Simulation summary

compound, case, method, remark, log10 uptake rate on Cu(111) minus log10 uptake rate on AlN at 150 °C
clean Cu(111) vs. AlN(0001) with 75% of the top-layer Al atoms capped by NH2 and the other 25% by NH3, "initial uptake of tetrakis(tert-butoxo)hafnium with no inhibitor, precursor partial pressure 10 Pa", transition-state theory on rev-vdW-DF2//r2SCAN+rVV10 (no better than guessing on published processes), "this method missed its lab check on sticking probabilities; first steps on ideal surfaces, not a film's selectivity; this approach missed its lab check on selectivity", 10.8